single Sb atom adsorbed on bare Si(100) in the p(2×2) asymmetric-dimer reconstruction by rev-vdW-DF2 (remark: the same calculation in r2SCAN+rVV10 missed its lab check on barriers; the search for paths was incomplete; the adatom is metastable, as it's lower once it enters or rearranges the surface; probably depends on the cell's size) => hopping barrier in the direction with the second-lowest diffusion barrier 0.859 eV
isolated O adatom on the bare InAs(110) surface by r2SCAN+rVV10 (remark: this method missed its lab check on barriers; the saddle lies beneath the surface) => hopping barrier in the direction with the second-lowest diffusion barrier 1.735 eV